First-principles data

| Crystal | Space group | Case | Theory | Result |
|---|---|---|---|---|
| trigonal CdHgSTe | P3m1 | (0001)-plane biaxial strain: -1% | PET-OMat-S (machine-learned potential) | energy relative to the unstrained structure 1.405 meV atom⁻¹; mean biaxial stress (tension positive) -0.719 GPa |
| Ta2Nb4AsP5 | Cm | -1% uniaxial strain along [001] | GGA-PBE | energy relative to the unstrained structure 1.089 meV atom⁻¹; uniaxial stress (tension positive) -2.083 GPa |
| monoclinic GeSi | Cm | (010)-plane biaxial strain: -0.8% | r²SCAN | energy relative to the unstrained structure 1.758 meV atom⁻¹; mean biaxial stress (tension positive) -1.627 GPa |
| nickeline (NiAs) | P63/mmc | -3% biaxial strain in the (0001) plane, other dimensions held | MACE-MPA-0 (machine-learned potential) | energy relative to the unstrained structure 30.24 meV atom⁻¹; mean biaxial stress (tension positive) -11.32 GPa |
| orthorhombic AlCoPtNi intermetallic | Pmmm | ε_[001] = +1%, uniaxial | PET-OMat-S (machine-learned potential) | energy relative to the unstrained structure 0.452 meV atom⁻¹; uniaxial stress (tension positive) 1.170 GPa |
| hexagonal hafnium carbide (HfC) | P6$_3$mc | (0001) biaxial strain, ε$_∥$ = -1.5%, ε$_⊥$ = 0 | GGA-PBE | energy relative to the unstrained structure 9.068 meV atom⁻¹; mean biaxial stress (tension positive) -6.275 GPa |
| wurtzite magnesium telluride | - | (10-10) biaxial strain, ε$_∥$ = +4.5%, ε$_⊥$ = 0 | PET-OMAD-S+D3(BJ) (machine-learned potential) | energy relative to the unstrained structure 31.40 meV atom⁻¹; mean biaxial stress (tension positive) 3.200 GPa |
| hexagonal C$_3$GeSi$_4$ | P6$_3$mc | ε_[0001] = -4.5%, uniaxial | PET-OMat-S (machine-learned potential) | energy relative to the unstrained structure 32.95 meV atom⁻¹; uniaxial stress (tension positive) -18.67 GPa |